Calculated properties

* TiFeIrAl (F-43m): r2SCAN (remark: signs depend on the cell's orientation) piezoelectric matrix element e14 (stress-charge form) -0.70 C m⁻²